r2SCAN+rVV10 gives a neutral B atom on Ge's site in clean strained Ge(001)-(2×1), ε_∥ = −3.0% (lateral cell area of 1.20 nm²) (remark: includes a rearrangement of the surface) an average B–host bond length for B in the second atomic layer of 2.10 Å.